First-principles data

amorphous InGaZnO4 of low density (5.53 g/cm³), In atom (bonded to 5 O; 3.68 Å from the defect) at interstitial H (charge -1; as H on metal; nearest metals Zn at 1.8 Å, In at 1.9 Å, Zn at 2.5 Å, Ga at 2.8 Å and In at 3.1 Å); HSE06 on r2SCAN geometries (remark: such values missed their lab check, which had only other elements; a learned potential made the glass; usually not the lowest form at this charge; the sign means little, as η is near 1); quadrupole coupling C_Q of ¹¹⁵In: 129 MHz